Computed values

Fe8Al2Si in C2/m, (001) surface, 10.6 Å film; N12 (remark: doubtful: it includes the strain energy of another functional's geometry); γ<sub>surf</sub>: 3.0 J/m²
Bi<sub>2</sub>Sb<sub>2</sub>Te<sub>3</sub> in R-3m, (11-20) surface plane, 6.6-Å-thick slab; HSE06; computed energy gap: 0.0 eV
GaIn<sub>3</sub>P<sub>3</sub>Sb in Amm2; SevenNet-0 (machine-learned potential); bulk modulus B<sub>0</sub>: 51 GPa
Ga<sub>2</sub>BaTe<sub>4</sub> in Cccm; GLLB-SC; electron effective mass m*: 0.27 m_e
V2MoCr in P4/mmm, (110) surface, 4.2 Å film; r2SCAN+rVV10; density of states within about 0.2 eV of the Fermi energy: 1.271 states/eV per atom
ZnRuTi in I4mm, neutral point defect v<sub>Ru</sub>, 27-atom host supercell; HSE06; computed max. energy gap near E<sub>F</sub>: 0.328 eV; computed gap between the highest occupied and lowest unoccupied levels: 0.328 eV
SnTe<sub>2</sub> in C2/m, point defect Sb<sub>Te</sub>, 1 out of 16; LDA (remark: doubtful); substitution energy: 0.3 eV
Cd<sub>2</sub>MgS<sub>2</sub>Te in P3m1; PBEsol+D3 (remark: doubtful: it includes the strain energy of another functional's geometry); formation enthalpy: -0.7 eV atom⁻¹
Ni<sub>5</sub>Fe<sub>3</sub>Ir<sub>6</sub> in Amm2; r²SCAN (remark: doubtful); mixing energy relative to Ir<sub>3</sub>Ni<sub>4</sub> and Ir<sub>3</sub>Fe<sub>4</sub> in the I4/mmm structure: -49.50 meV atom⁻¹
TiV2MoN4 in P3m1, W substituting for Mo, 1 in 4; mBEEF; density of states within about 0.4 eV of the Fermi energy: 0.398 states/eV per atom
D03 AlV<sub>3</sub>, (110) surface plane, 6.4-Å-thick slab; PET-OMAD-S (machine-learned potential); γ<sub>surf</sub>: 2.3 J/m²
Cu<sub>3</sub>Ni<sub>4</sub>Pd in P2/c, point defect Au<sub>Cu</sub> (site 1 of 2), 1 out of 12; r2SCAN+rVV10 (remark: doubtful: it includes the strain energy of another functional's geometry); substitution energy: 0.2 eV